{"compound": "In₃As₂Sb", "space_group": "Pm, No. 6", "system": "Si on the In site (Si_In) (site 3 of 6), 1 in 12", "method": "WC", "remark": "doubtful: it includes the strain energy of another functional's geometry", "energy of substitution [eV]": 1.03}
{"compound": "B11 TiAu", "space_group": "P4/nmm", "system": "Nb substituting for Ti, 1 in 16", "method": "DFT (PBE)", "energy of substitution [eV]": 0.57}